Calculated properties

Task: estimate the PBEsol ΔSCF on r2SCAN+rVV10 geometries result for a Ru atom (in O3Ru; bonded to 3 O, and to 2 Ru of the surface) of the adsorbed product of the step RuO4 → RuO3* + O* on bare Ru(0001) (coverage 0.99 per nm²) (remark: its lab check passed, but had no case like this; the product may have lower forms; less sure for a transition metal in a compound).
Answer: BE(Ru 3d5/2) relative to the Fermi edge with single-line experimental calibration 281.44 eV and ruthenium 3d5/2 core-electron binding energy shift (ΔCEBE) from the same level in the substrate 1.44 eV

Task: estimate the RPBE ΔSCF on r2SCAN+rVV10 geometries result for a surface Ru atom (bonded to 6 Al and 4 Ru, and to Cl of the adsorbate; 0.1 Å above the adsorbate-free surface's top heavy atom; one of 2 alike) beside intact adsorbed SiCl4 on RuAl(110) (clean surface) (at a coverage of 1.00/nm²) (remark: its lab check passed, but had no case like this; its calibration, in a metal, may not carry over; at best metastable, as a reacted form is lower).
Answer: BE(Ru 3d5/2) relative to the Fermi edge with single-line experimental calibration 278.69 eV